{"formula": "Sc2HfPd3Ge3", "sg": "Amm2", "xc": "r2SCAN", "remark": "metallic, and in good metals electrons carry most of the heat", "bulk over shear modulus": 2.55, "longitudinal sound speed [km/s]": 4.97, "transverse sound speed [km/s]": 2.52, "mean sound speed [km/s]": 2.82, "Debye temperature [K]": 327, "minimum lattice thermal conductivity [W/(m K)]": 0.84}
{"formula": "yttrium hafnium nickel arsenide (YHfNi2As2)", "sg": "P63/mmc", "xc": "r2SCAN", "remark": "metallic, and in good metals electrons carry most of the heat", "bulk over shear modulus": 1.84, "longitudinal sound speed [km/s]": 5.20, "transverse sound speed [km/s]": 2.92, "mean sound speed [km/s]": 3.25, "Debye temperature [K]": 377, "minimum lattice thermal conductivity [W/(m K)]": 0.93}